## 4H-carborundum, interstitial H atom complexed with a Si vacancy defect, 4H polytype, charge -2, spin 1/2, on the quasi-cubic site of Si, about C1 symmetry
hybrid DFT (HSE06) results
total spin-up minus spin-down population of the C atoms: 0.93 electrons
total spin-up minus spin-down population of the H atoms: 0.02 electrons
total spin-up minus spin-down population of the Si atoms: 0.05 electrons

## beta-trisilicon tetranitride, N vacancy defect complexed with a C dopant on a N site, charge -1, spin 1/2, on the N site with 3 Si at a mean 1.73 Å and the N site with 3 Si at a mean 1.74 Å, about Cs symmetry
DD-PBE0 on HSE06 geometries results
total spin-up minus spin-down population of the C atoms: 0.01 electrons
total spin-up minus spin-down population of the N atoms: 0.29 electrons
total spin-up minus spin-down population of the Si atoms: 0.70 electrons